r²SCAN predicts that a Zn atom (bonded to 4 O; 2.74 Å from the defect) at an O vacancy holding one H (charge -1; as H on metal; the missing O was bonded to 2 In and 2 Zn; nearest metals In at 2.0 Å, Zn at 2.0 Å, In at 2.5 Å, Zn at 2.8 Å and Ga at 3.6 Å) in amorphous InGaZnO₄ (remark: such values missed their lab check; a learned potential made the glass; it may ionize in a larger cell; metals trap two of the electrons, and in HSE06 such forms are almost never as stable as charge +1) has a ⁶⁷Zn NMR quadrupolar coupling parameter C_Q of 26.2 MHz and an electric field gradient asymmetry parameter of 0.81.